Calculated properties

Hf2CuGe4 (Cmcm) was studied in DFT-r2SCAN, where its C44 equals 87.9 GPa, its C55 equals 104 GPa and its C66 equals 87.6 GPa.
Within DFT-r2SCAN, Ba2Ag5BiS6 (C2/m) is found to have a C11 of 74.5 GPa, a C12 of 42.0 GPa, a C13 of 42.9 GPa, a C22 of 92.6 GPa, a C23 of 37.5 GPa and a C33 of 103 GPa.
Sr2Ga2Al (C2/m) was studied in DFT-r2SCAN, where its C11 equals 62.5 GPa, its C12 equals 33.2 GPa, its C13 equals 15.1 GPa, its C22 equals 66.9 GPa, its C23 equals 28.8 GPa and its C33 equals 76.1 GPa.
ZrTi4Ni2 (Cmmm) was studied in DFT-r2SCAN, where its C44 equals 37.6 GPa, its C55 equals 67.1 GPa and its C66 equals 42.9 GPa.
Within r2SCAN+rVV10, CaSb2S4 (C2) is found to have a C11 of 55.5 GPa, a C12 of 8.7 GPa, a C13 of 27.8 GPa, a C22 of 48.7 GPa, a C23 of 16.1 GPa and a C33 of 66.3 GPa.
C9H17NO6 (P21) was studied in r2SCAN+rVV10, where its C44 equals 5.1 GPa, its C55 equals 18.2 GPa, its C66 equals 9.2 GPa, its C15 equals 7.6 GPa, its C25 equals -2.4 GPa and its C35 equals 17.8 GPa.
CaZnHf2N4 (Cmcm) was studied in DFT-r2SCAN, where its C11 equals 419 GPa, its C12 equals 70.2 GPa, its C13 equals 75.1 GPa, its C22 equals 351 GPa, its C23 equals 84.5 GPa and its C33 equals 319 GPa.
Within r2SCAN+rVV10, Ba4SbAsO (Cmcm) is found to have a C44 of 15.4 GPa, a C55 of 30.4 GPa and a C66 of 19.7 GPa.
YGe (I41/amd) was studied in DFT-r2SCAN, where its C11 equals 119 GPa, its C12 equals 103 GPa, its C13 equals 31.7 GPa, its C33 equals 178 GPa, its C44 equals 23.1 GPa and its C66 equals 92.1 GPa.
Hf3Se4 (P63/m) was studied in DFT-r2SCAN, where its C11 equals 105 GPa, its C12 equals 46.1 GPa, its C13 equals 47.3 GPa, its C33 equals 126 GPa and its C44 equals 55.3 GPa.
C4H4N2 (P21/c) was studied in r2SCAN+rVV10, where its C11 equals 21.2 GPa, its C12 equals 6.0 GPa, its C13 equals 12.2 GPa, its C22 equals 18.2 GPa, its C23 equals 5.3 GPa and its C33 equals 26.1 GPa.
Y3MgNi14 (R3m) was studied in DFT-r2SCAN, where its C11 equals 242 GPa, its C12 equals 115 GPa, its C13 equals 94.4 GPa, its C33 equals 273 GPa, its C44 equals 67.1 GPa and its C14 equals 9.6 GPa.